compound & symmetry & case & theory & remark & result \\
\hline
Cs2PoCl2Br4 & I4/mmm, #139 & - & HSE06 & - & formation enthalpy -1.35 eV per atom \\
ordered In0.5Ga0.375Al0.125N & Cmm2, #35 & C(N) defect (next to 3 Ga and 1 In), 1 out of 16 & r2SCAN & - & substitutional energy 3.28 eV \\
Ag2ZnI4 & Pmn21, #31 & Ga(Zn) defect, 1 out of 4 & HSE12 & - & calculated largest energy gap near the Fermi level 1.483 eV; calculated occupied-unoccupied gap 1.016 eV; net μ_spin per cell 1 μ_B; max. atomic spin moment ms 0.283 μ_B \\
RbK4CuO2Se & P4/mmm, #123 & V(Rb)[0] defect, 36-atom supercell & PBEsol & - & net μ_spin per cell 0.999 μ_B; max. atomic spin moment ms 0.121 μ_B \\
ordered Sc0.4In0.2Al0.4N & I4mm, #107 & Ti(Sc) defect (site 2 of 2), 1 out of 10 & HSE06 & doubtful: the cells may differ in a second way, such as a distortion that only some of them made, so their differences needn't come from the stated change & calculated largest energy gap near the Fermi level 1.146 eV; calculated occupied-unoccupied gap 0.000 eV \\
RhCoZnSn(110) & F-43m, #216 & slab thickness = 6.4 Å & HSE06 & - & calculated band gap 0.00 eV \\
Ta4RhCo & P4/mcc & Cu substituting for Co, 1 in 4 & LDA & - & mean density of states in a window of roughly ±0.4 eV centred on EF 0.885 states/eV per atom \\
TaWSi & Pnma & neutral W vacancy, 24-atom cell & HSEsol & - & mean density of states in a window of roughly ±0.4 eV centred on EF 0.383 states/eV per atom \\
CsKAcBiTe4 & P2/m, #10 & - & revPBE0 & - & K2AcBiTe4–Cs2AcBiTe4 mixing energy (P2/m endmembers as reference) 20.59 meV atom⁻¹ \\
TaCoAl2(110) & P4/mmm, #123 & slab thickness = 6.0 Å & PBEsol & - & mean density of states in a window of roughly ±0.2 eV centred on EF 0.869 states/eV per atom; max. atomic spin moment ms 0.585 μ_B \\
LaRhIn2(001) & Cmcm, #63 & slab thickness = 15.8 Å & PBEsol & - & surface energy per unit area 1.24 J m-2 \\
Y8AuGe5 & I-4 & As substituting for Ge (site 1 of 2), 1 in 10 & r2SCAN+SOC & - & mean density of states in a window of roughly ±0.4 eV centred on EF 0.481 states/eV per atom \\